Calculated properties

When Sc3InC (space group Pm-3m) (fixed Ti3InC cell) is calculated with PBEsol, the average nearest-neighbor distance ⟨d_NN⟩ is 2.273 angstrom and the mean bond length between the Sc site and its 2 nearest neighbours is 2.099 angstrom.
We ran PBEsol on ZnO (space group F-43m) (uniaxially strained by +2.4% along [110], zero transverse strain) and found that its average nearest-neighbor distance ⟨d_NN⟩ is 1.985 angstrom, its min. O–1NN distance is 1.985 angstrom and its longest O bond length in the first coordination shell is 1.988 angstrom.
When MgAlSi (space group P4/nmm) (fixed NaAlSi cell) is calculated with PBEsol, the average nearest-neighbor distance ⟨d_NN⟩ is 2.775 angstrom and the mean bond length between the Mg site and its 13 nearest neighbours is 3.289 angstrom.
When B2 ScAg (space group Pm-3m) (uniaxially strained by +3% along [001], zero transverse strain) is calculated with PBEsol, the average nearest-neighbor distance ⟨d_NN⟩ is 2.958 angstrom, the min. Sc–1NN distance is 2.958 angstrom and the longest Sc bond length in the first coordination shell is 2.958 angstrom.